Calculated properties

- amorphous Al2O3 with 7.2 OH per nm², inhibitor layer of ethanol (bound by EtOH + OH* → C2H5O* + H2O), 1.11 nm² cell: ωB97M-V//r2SCAN+rVV10 (remark: r2SCAN+rVV10 missed its lab check on layers' densities and losses; one patch of a glass that a learned potential made; the slab has a lower form) reaction energy per added molecule (from 0 to 0.9 per nm²) -0.25 eV, reaction energy per added molecule (from 0.9 to 1.8 per nm²) -0.19 eV, reaction energy per added molecule (from 1.8 to 2.7 per nm²) -0.16 eV, reaction energy per added molecule (from 2.7 to 3.6 per nm²) -0.19 eV, reaction energy per added molecule (from 3.6 to 4.5 per nm²) 0.00 eV, reaction energy per added molecule (from 4.5 to 5.4 per nm²) 0.09 eV
- Si(110)/SiO2 system, Si dangling bond (backed by three Si, a centre of the Pb family) near the interface, 0.9 Å into the Si from interface 1, total charge 0, reaction: Si• + HF → Si-F + H: HISS (remark: one path at one site in one model; the released atom ends up bonded, not free; not checked against measurements) energy of the initial state relative to the neutral dangling bond alone and HF in the gas 0.11 eV, energy of the transition state relative to the neutral dangling bond alone and HF in the gas 1.31 eV, energy of the final state relative to the neutral dangling bond alone and HF in the gas 0.02 eV, reaction energy from separated reactants to separated products 0.23 eV